{"formula": "cesium copper thorium telluride (CsCuThTe3)", "sg": "#63", "xc": "DD-r2SCANH with spin-orbit coupling", "offset of the lowest direct gap above the band gap computed with DD-r²SCANH [eV]": 0.10}
{"formula": "MnNi6In intermetallic", "sg": "#187", "xc": "r2SCAN", "E_form [eV per atom]": -0.08}
{"formula": "bismuth copper fluoride (BiCuF6)", "sg": "#148", "xc": "r2SCAN", "mass density [g cm⁻³]": 5.60}
{"formula": "vanadium cobalt hydride (V2CoH6)", "sg": "#71", "xc": "r2SCAN", "magnetization M [μ_B/atom]": 0.00}
{"formula": "CsPbGdS4", "sg": "P21", "xc": "r2SCAN+rVV10", "K_0 [GPa]": 24}
{"formula": "neodymium manganese rhodium boride (Nd3Mn4Rh9B2)", "sg": "#191", "xc": "r2SCAN", "remark": "4f moments left out", "largest atom-resolved magnetic moment [μB]": 3.79, "μ_0M_s [T]": 0.00, "unsigned degree of spin polarisation at E_F [%]": 0.0, "E(lowest non-FM order) − E(FM) [meV per magnetic atom]": -43}
{"formula": "nickel boride (NiB)", "sg": "#139", "xc": "r2SCAN", "magnetization M [μ_B/atom]": 0.00}
{"formula": "thulium manganese germanide (TmMn4Ge)", "sg": "#63", "xc": "r2SCAN", "mass density [g cm⁻³]": 7.57, "E_hull (compound itself excluded from the hull) [meV per atom]": 34, "electronic density of states at the Fermi level N(E_F) [per eV per atom]": 0.47}
{"formula": "CdCuH4O4", "sg": "#4", "xc": "r2SCAN+D4", "E_form [eV per atom]": -1.02}
{"formula": "NaMnO2", "sg": "I41/amd", "xc": "r2SCAN+U", "modulus of elasticity in shear [GPa]": 67.6, "Young's modulus of elasticity [GPa]": 171}
{"formula": "SrNi2Pt3", "sg": "P6/mmm", "xc": "r2SCAN", "V/N [Å³ per atom]": 16.9}
{"formula": "Ni5Be2Al intermetallic", "sg": "#123", "xc": "r2SCAN", "magnetization M [μ_B/atom]": 0.05}